Calculated properties

According to ωB97X-D3(BJ), gaseous Pt(MeCp)HMe2 (name: hydridodimethyl(methylcyclopentadienyl)platinum) has a q_Hirshfeld(Pt) of 0.41 e, a Hirshfeld (stockholder) charge of the MeCp moiety of -0.09 e, a Hirshfeld charge q of the H atom bonded only to the central Pt of -0.05 e and a Hirshfeld group charge of each methyl ligand of -0.14 e.